First-principles data

- PtNi3Si4 in Pm: PBEsol mean distance from the Si site to its first shell of neighbours 2.421 Å
- Si2Ge2C in Cm: PBE (remark: doubtful: the result may have an error that comes from the set-up or the analysis) mean distance from the Si site to its first shell of neighbours 2.245 Å
- Ir2Au2Ga3Si3 in Pm: LDA mean distance from the Si site to its first shell of neighbours 2.777 Å